Compound; Case; Theory; Remark; Binding energy (positive if bound) relative to interstitial H 7.9 Å into the Si (Fermi level at mid-gap of Si) [eV]; Binding energy (positive if bound) relative to interstitial H 7.9 Å into the Si (Fermi level at the CBM of Si) [eV]
nitrogen substituting for silicon with added hydrogen close to the interface between Al2O3 and Si(001); 3.5 Å into the Si from interface 1, the upper (001) face of Si against Al2O3; HSE06; "one site in one model; the passivant doesn't stay bonded at the defect; not checked against measurements"; 2.25; 1.82